compound  case  theory  remark  adsorption energy (negative if bound) [eV]
O2 adsorbed on fluorinated monoclinic HfO2(-111), with 18.3 F per nm²  coverage 0.76 per nm², intact  r²SCAN+rVV10  not checked against measurements; the surface is metastable, as it has a lower form  -0.18